Computed values

According to r2SCAN+D4, Al$_4$S$_5$Te (No. 44) (remark: doubtful: it includes the strain energy of another functional's geometry) has an energy of mixing from Al2S3 and Al2Te3 in the I41md structure of -20.27 meV/atom.